| Formula | Symmetry | Method | Remark | WMoTe4–NbMoTe4 mixing energy (P-6m2 endmembers as reference) [meV atom⁻¹] |
|---|---|---|---|---|
| hexagonal NbWMo2Te8 | P-6m2 | DFT-r2SCAN | doubtful: it includes the strain energy of another functional's geometry | 2.631 |